Computed values

crystal; symmetry; theory; ΔHf [eV atom⁻¹]
SnZn₄KAs₂; R-3m, #166; r²SCAN; -0.26
PtGeS; Pca21; r²SCAN; -0.68
monoclinic Ag2Mo2O7; P21/c; r²SCAN; -1.60
TlZr₂Mg; Fm-3m, #225; r²SCAN; 0.00
Tc₂SrP₂; I4/mmm, #139; r²SCAN; -0.85
MnTlSe₂; I-4m2, #119; r²SCAN; -0.57
KMo2TcTe3; P21/m; r²SCAN+rVV10; -0.52
ordered Ga₀.₅Al₀.₅F₃; Imma, #74; r²SCAN+rVV10; -3.39
ThB₂C₂; P4/mbm, #127; r²SCAN; -0.45
SrAlO(BO3); Pccn; GGA-PBEsol; -2.94
MoLiB₄; P6/mmm, #191; r²SCAN; -0.34
BeOsTh; P4/nmm, #129; r²SCAN+rVV10; -0.24